Within r2SCAN+rVV10, F2 on an initially clean (111) surface of Cu2O (coverage 0.81 per nm², reacted: split into 2 × F (on Cu), 1 F-F bond opened) (remark: the gap nearly closes, so it's sensitive to the cell and method; distant slab atoms move, so it may depend on the cell's size; the surface is metastable, as it has a lower form) is found to have a shortest bond from adsorbate F to surface Cu of 1.80 Å.
atomic fluorine adsorbed on the clean (111) facet of Cu (adsorbate loading of 1.14 per nm²) was studied in r2SCAN+rVV10, where its shortest bond from adsorbate F to surface Cu equals 2.05 Å.